Computed values

formula & symmetry & functional & result \\
\hline
tetragonal Nb2Ni2Pd & P4/mbm & r²SCAN & electric field gradient V_zz at Nb -4.74 ×10²¹ V/m²; η_Q(Nb) 0.28; magnitude of e²qQ/h at the Nb site 36.7 MHz; highest zero-field quadrupole resonance frequency of the Nb nuclei 6.08 MHz; electric field gradient V_zz at Ni 4.08 ×10²¹ V/m²; η_Q(Ni) 0.39 \\
pyrochlore Lu2Ti2O7 & Fd-3m & r²SCAN & electric field gradient V_zz at Lu -29.0 ×10²¹ V/m²; η_Q(Lu) 0.00; magnitude of e²qQ/h at the Lu site 2449 MHz; highest zero-field quadrupole resonance frequency of the Lu nuclei 525 MHz; electric field gradient V_zz at Ti 5.11 ×10²¹ V/m²; η_Q(Ti) 0.00 \\
Cu2CdSiSe3S & Cm & r²SCAN & electric field gradient V_zz at Si -0.33 ×10²¹ V/m²; η_Q(Si) 0.57; electric field gradient V_zz at S 9.51 ×10²¹ V/m²; η_Q(S) 0.15; magnitude of e²qQ/h at the S site 16.0 MHz; highest zero-field quadrupole resonance frequency of the S nuclei 8.01 MHz \\
monoclinic C14H14I2N2O2Pt & P21/c & r2SCAN+rVV10 & electric field gradient V_zz at N -3.62 ×10²¹ V/m²; η_Q(N) 0.06; magnitude of e²qQ/h at the N site 1.79 MHz; highest zero-field quadrupole resonance frequency of the N nuclei 1.37 MHz; electric field gradient V_zz at O -18.4 ×10²¹ V/m²; η_Q(O) 0.31 \\
K4TlPu3Se8 & R-3m & r2SCAN+rVV10 & electric field gradient V_zz at Tl 1.63 ×10²¹ V/m²; η_Q(Tl) 0.00 \\
tetragonal Ti3MnCo2 & P4/mmm & r²SCAN & electric field gradient V_zz at Mn 2.59 ×10²¹ V/m²; η_Q(Mn) 0.00; magnitude of e²qQ/h at the Mn site 20.7 MHz; highest zero-field quadrupole resonance frequency of the Mn nuclei 6.21 MHz; electric field gradient V_zz at Co -1.53 ×10²¹ V/m²; η_Q(Co) 0.00 \\
monoclinic SnGe2Cl6 & C2/c & r2SCAN+rVV10 & electric field gradient V_zz at Sn -13.3 ×10²¹ V/m²; η_Q(Sn) 0.07; electric field gradient V_zz at Ge -11.0 ×10²¹ V/m²; η_Q(Ge) 0.49; magnitude of e²qQ/h at the Ge site 52.3 MHz; highest zero-field quadrupole resonance frequency of the Ge nuclei 8.54 MHz \\
Rb2CdBr4 & P21/m & r2SCAN+rVV10 & electric field gradient V_zz at Cd 2.17 ×10²¹ V/m²; η_Q(Cd) 0.62 \\